Calculated properties

LaF3(0001), reaction La* + 3 F* + 3 H2O(g) → La vacancy + La(OH)3(g) + 3 HF(g) at a top La atom (originally bonded to 9 F), 1.33 nm² cell; ωB97M-V//r²SCAN+rVV10 (remark: r2SCAN+rVV10 missed its lab check on which materials etch); energy change of the overall reaction per etched atom: 8.58 eV
5-fold site on the FeF3(01-12) surface, reaction Fe* + 3 F* + CH4(g) → Fe vacancy + FeF2(CH3)(g) + HF(g) at a top Fe atom (originally bonded to 5 F), 1.33 nm² cell; HSE06-D3(BJ)//r²SCAN+rVV10 (remark: r2SCAN+rVV10 missed its lab check on which materials etch); energy change of the overall reaction per etched atom: 5.52 eV
ScF3(100) at its sixfold site, reaction Sc* + 3 F* + HNMe2(g) → Sc vacancy + ScF2(NMe2)(g) + HF(g) at a top Sc atom (originally bonded to 6 F), 1.62 nm² cell; r²SCAN+rVV10 (remark: this method missed its lab check on which materials etch; includes a rearrangement of the surface; the vacancy's form may be peculiar to r2SCAN+rVV10); energy change of the overall reaction per etched atom: 5.79 eV
HfF4(-111), reaction Hf* + 4 F* + 2 Sn(acac)2(g) → Hf vacancy + HfF2(acac)2(g) + 2 SnF(acac)(g) at a top Hf atom (originally bonded to 6 F), 1.78 nm² cell; r²SCAN+rVV10 (remark: this method missed its lab check on which materials etch); energy change of the overall reaction per etched atom: 1.93 eV